First-principles data

Calculations on oxygen vacancy in amorphous In–Zn–O (In:Zn = 1:3) (structure 5, 153 atoms per cell) with HSE06 (relaxed in HSE06) + transition-state theory with r²SCAN prefactors (remark: a learned potential made the glass; not checked against measurements) yield a log10 of the effective defect diffusivity in cm²/s at 100 °C, Fermi level at the conduction band minimum, including trapping at charge 0 of -16.3, a log10 of the effective defect diffusivity in cm²/s at 200 °C, Fermi level at the conduction band minimum, including trapping at charge 0 of -12.9, a log10 of the effective defect diffusivity in cm²/s at 300 °C, Fermi level at the conduction band minimum, including trapping at charge 0 of -10.7 and a log10 of the effective defect diffusivity in cm²/s at 400 °C, Fermi level at the conduction band minimum, including trapping at charge 0 of -9.2.

With r²SCAN + transition-state theory, we obtain for V_O defect in amorphous In-Ga-Zn oxide, In/Ga/Zn = 5/1/6 (mean value over samples) (remark: a learned potential made the glass; not checked against measurements) a base-10 logarithm of the defect diffusivity in cm²/s at 100 °C in the +2 charge state of -17.5, a base-10 logarithm of the defect diffusivity in cm²/s at 200 °C in the +2 charge state of -14.1, a base-10 logarithm of the defect diffusivity in cm²/s at 300 °C in the +2 charge state of -12.0 and a base-10 logarithm of the defect diffusivity in cm²/s at 400 °C in the +2 charge state of -10.5.

With HISS + transition-state theory with r²SCAN prefactors, we obtain for oxygen vacancy in low-density amorphous InGaZnO$_{4}$ (4.75 g/cm³) (structure 4, 168 atoms per cell) (remark: a learned potential made the glass; not checked against measurements; corrected for the glass's own relaxation) a log10 of the effective defect diffusivity in cm²/s at 100 °C, Fermi level at the conduction band minimum, including trapping at charge 0 of -31.2, a log10 of the effective defect diffusivity in cm²/s at 200 °C, Fermi level at the conduction band minimum, including trapping at charge 0 of -24.8, a log10 of the effective defect diffusivity in cm²/s at 300 °C, Fermi level at the conduction band minimum, including trapping at charge 0 of -20.6 and a log10 of the effective defect diffusivity in cm²/s at 400 °C, Fermi level at the conduction band minimum, including trapping at charge 0 of -17.6.

With r²SCAN + transition-state theory, we obtain for interstitial hydrogen in amorphous Ga$_{2}$O$_{3}$ (structure 6, 180 atoms per cell) (remark: a learned potential made the glass; the activation energy is too high, to judge by measurements) a base-10 logarithm of the defect diffusivity in cm²/s at 100 °C in the +1 charge state of -23.3, a base-10 logarithm of the defect diffusivity in cm²/s at 200 °C in the +1 charge state of -18.7, a base-10 logarithm of the defect diffusivity in cm²/s at 300 °C in the +1 charge state of -15.8 and a base-10 logarithm of the defect diffusivity in cm²/s at 400 °C in the +1 charge state of -13.7.

Calculations on V_O defect in amorphous In-Ga-Zn oxide, In/Ga/Zn = 3/2/1 (structure 8, 174 atoms per cell) with DD-PBE0 + transition-state theory with r²SCAN prefactors (remark: a learned potential made the glass; not checked against measurements) yield a log10 of the effective defect diffusivity in cm²/s at 100 °C, Fermi level at the conduction band minimum, including trapping at charge 0 of -29.8, a log10 of the effective defect diffusivity in cm²/s at 200 °C, Fermi level at the conduction band minimum, including trapping at charge 0 of -23.6, a log10 of the effective defect diffusivity in cm²/s at 300 °C, Fermi level at the conduction band minimum, including trapping at charge 0 of -19.6 and a log10 of the effective defect diffusivity in cm²/s at 400 °C, Fermi level at the conduction band minimum, including trapping at charge 0 of -16.7.

Calculations on H_i defect in amorphous In-Ga-Zn oxide, cation ratio In:Ga:Zn = 1:3:6 (structure 3, 154 atoms per cell) with HSE06 (relaxed in HSE06) + transition-state theory with r²SCAN prefactors (remark: a learned potential made the glass; the activation energy is too high, to judge by measurements) yield a base-10 logarithm of the defect diffusivity in cm²/s at 100 °C in the +1 charge state of -17.3, a base-10 logarithm of the defect diffusivity in cm²/s at 200 °C in the +1 charge state of -14.0, a base-10 logarithm of the defect diffusivity in cm²/s at 300 °C in the +1 charge state of -11.9 and a base-10 logarithm of the defect diffusivity in cm²/s at 400 °C in the +1 charge state of -10.5.

Calculations on oxygen vacancy in amorphous In–Zn–O (In:Zn = 1:5) (structure 1, 150 atoms per cell) with r²SCAN + transition-state theory (remark: a learned potential made the glass; not checked against measurements; corrected for the glass's own relaxation) yield a log10 of the effective defect diffusivity in cm²/s at 100 °C, Fermi level at the conduction band minimum, including trapping at charge 0 of -14.7, a log10 of the effective defect diffusivity in cm²/s at 200 °C, Fermi level at the conduction band minimum, including trapping at charge 0 of -11.7, a log10 of the effective defect diffusivity in cm²/s at 300 °C, Fermi level at the conduction band minimum, including trapping at charge 0 of -9.7 and a log10 of the effective defect diffusivity in cm²/s at 400 °C, Fermi level at the conduction band minimum, including trapping at charge 0 of -8.4.

Calculations on V_O defect in amorphous In-Ga-Zn oxide, In/Ga/Zn = 1/1/4 (mean value over samples) with HSE06 + transition-state theory with r²SCAN prefactors (remark: a learned potential made the glass; not checked against measurements) yield a base-10 logarithm of the defect diffusivity in cm²/s at 100 °C in the +2 charge state of -21.8, a base-10 logarithm of the defect diffusivity in cm²/s at 200 °C in the +2 charge state of -17.4, a base-10 logarithm of the defect diffusivity in cm²/s at 300 °C in the +2 charge state of -14.5 and a base-10 logarithm of the defect diffusivity in cm²/s at 400 °C in the +2 charge state of -12.5.